First-principles data

Compound  Space group  Theory  Density of states N(E) averaged over approximately E_F ± 0.2 eV [states/eV per atom]
SrAg₂GeSi  I4mm, No. 107  r2SCAN+rVV10  0.283